When the recoil ejection of Br from the surface of reconstructed bare monoclinic HfO2(001) with O then replaced by 2 Br at 0.9 per nm² (outward normal impulse on an outermost bromine atom bound to 1 surface hafnium atom, recoil energy 6.005 eV, one trajectory in a 1.06 nm² simulation cell at 0 K) is calculated with r2SCAN molecular dynamics (remark: the fragment may still share charge with the slab where its flight was stopped), the maximum attractive force on the departing Br atom is 2.10 eV/Å, the upward shift of the bromine atom where the force is largest is 0.82 angstrom, the emission angle with respect to the normal at the moment the bromine escapes the surface is 21 °, the tangential kinetic energy of the bromine atom as it breaks free of the surface is 0.16 eV, the substrate kinetic energy as the bromine atom escapes from the surface is 0.15 eV and the maximum displacement magnitude among slab atoms when the Br recoil has just cleared the surface is 0.60 angstrom.